Computed values

| Compound | Case | Functional | Remark | Result |
|---|---|---|---|---|
| Si0.5Ge0.5(100), with OH on each dimer's Si and H on its Ge, on alternate sides of the row | reaction O-[C3H9Si]* + Ru(EtCp)2 → O-Ru(EtCp)* + [C3H9Si]EtCp (Ru(EtCp)2 = bis(ethylcyclopentadienyl)ruthenium) at a full inhibitor layer of (dimethylamino)trimethylsilane (bound by SiMe3(NMe2) + H* → SiC3H9* + C2H7N; 3.3 per nm²), 1.22 nm² cell, gas at 10 Pa | transition-state theory on HSE06-D3(BJ)//r2SCAN+rVV10 | not checked against measurements; from a constrained structure, not a true saddle; one random arrangement of the alloy; with estimated vibrations | common logarithm of the forward reaction rate coefficient (per second, from the adsorbed state) at 250 °C -53.3 |
| clean (0001) surface of ruthenium | reaction Hf(MeCp)2Me2 → Hf(MeCp)Me2* + MeCp* (Hf(MeCp)2Me2 = dimethylbis(methylcyclopentadienyl)hafnium) at a full inhibitor layer of aniline (bound by aniline → C6H6N* + ½ H2; 1.9 per nm²), less one molecule per cell,, 1.57 nm² periodic slab, gas held at 10 Pa | transition-state theory on rev-vdW-DF2//r2SCAN+rVV10 | not checked against measurements; from a constrained structure, not a true saddle; other bonds change too; with estimated vibrations | common logarithm of the forward reaction rate coefficient (per second, from the adsorbed state) at 250 °C 10.3 |
| bare (100) face of TiN | reaction [C3H7O]* + MoO2Cl2 → Cl* + [C3H7O]MoO2Cl at a full inhibitor layer of isopropanol (bound by iPrOH → C3H7O* + ½ H2; 5.0 per nm²), 1.78 nm² periodic slab, gas held at 10 Pa | transition-state theory on rev-vdW-DF2//r2SCAN+rVV10 | not checked against measurements; from a constrained structure, not a true saddle; its electronic state is in doubt; the adsorbed precursor is ionized, so this holds only at about one per cell; the products lie above the transition state; the top may be a constrained point on the way into the layer; with estimated vibrations | common logarithm of the forward reaction rate coefficient (per second, from the adsorbed state) at 400 °C 0.7 |
| amorphous HfO2 with 6.7 OH/nm² | reaction HfCl4 → HfCl3* + Cl* at a full inhibitor layer of FC6H4NH2 (bound by FC6H4NH2 + OH* → C6H5NF* + H2O; 3.3 per nm²), 1.19 nm² periodic slab, gas held at 10 Pa | transition-state theory on rev-vdW-DF2//r2SCAN+rVV10 | not checked against measurements; from a constrained structure, not a true saddle; one patch of a glass that a learned potential made; the top may be a constrained point on the way into the layer; the top of the way in, as none of the reaction's own was located; with estimated vibrations | common logarithm of the forward reaction rate coefficient (per second, from the adsorbed state) at 250 °C 3.4 |